Mo$_2$Se$_3$Te (#187), P3m1-type order, 15% pairs of dissimilar atoms / LDA (remark: doubtful: the gap is so narrow that the bands may be inverted) / effective mass of electrons 0.65 m_e
KAuBr2 (P-3m1) / optB88-vdW / effective mass of electrons 0.30 m_e
InAlO$_3$ (#161) / LDA / effective mass of electrons 0.30 m_e
WSeTe (#186), +2% axial strain in the [11$\bar{2}$0] direction / LDA (remark: doubtful) / effective mass of electrons 0.44 m_e
PbB2GeO6 (R-3) / r2SCAN / effective mass of electrons 0.57 m_e
In$_2$GaAlS$_6$ (#146) / PBE+D3(BJ) / effective mass of electrons 0.09 m_e
Na$_4$Au$_2$SbAs (#38) / PBE (remark: doubtful) / effective mass of electrons 0.13 m_e
SnO2 (P42/nmc) / PBEsol+SOC / effective mass of electrons 0.15 m_e; vs expt.: SnO2 (P42/mnm): electron mass 0.3 m_e (density-of-states)
calcite CaCO$_3$, [1$\bar{1}$00], [0001] shear strain component = +2.25% / r2SCAN (remark: doubtful) / effective mass of electrons 1.80 m_e
In$_2$PO$_5$ (#2) / PBEsol / effective mass of electrons 0.61 m_e
HgZnS$_2$ (#186), under 3 GPa / PBE+U / effective mass of electrons 0.10 m_e
Li$_2$TaNbO$_6$ (#146), under 1.5 GPa / r2SCAN (remark: doubtful) / effective mass of electrons 1.31 m_e
BN (P-6m2) / rev-vdW-DF2 / effective mass of electrons 0.84 m_e
InGaAlN$_3$ (#156), +2.25% biaxial strain in (0001), no Poisson relaxation / PBEsol / effective mass of electrons 0.12 m_e
cubic ZrO2 (Fm-3m), at 6 GPa / PBEsol / effective mass of electrons 0.77 m_e
YInN$_2$ (#129) / AM05 / effective mass of electrons 0.26 m_e
HfPtS$_2$Se$_2$ (#10) / PBE+D3(BJ) (remark: doubtful) / effective mass of electrons 0.46 m_e
ScPb$_2$TaO$_6$ (#25), -1% axial strain in the [001] direction / PBE / effective mass of electrons 0.34 m_e
K$_2$SBr$_3$I$_3$ (#160) / PBEsol (remark: doubtful) / effective mass of electrons 0.22 m_e
Hf3SiO8 (Immm), -1.5% biaxial strain in the (100) plane / PBEsol / effective mass of electrons 0.86 m_e
TaNb$_2$AsO$_{10}$ (#81), with the lattice vectors of TaNb$_2$VO$_{10}$ / PBEsol (remark: doubtful) / effective mass of electrons 0.55 m_e
B2NP (P-6m2), at 1 GPa / LDA / effective mass of electrons 0.08 m_e
NiBi$_2$PbO$_6$ (#146) / PBEsol+U / effective mass of electrons 1.48 m_e
PbBi$_2$Se$_4$, nanosheet, in-plane uniaxial ε = +3%, ⊥ shortest lattice translation / r2SCAN / effective mass of electrons 0.13 m_e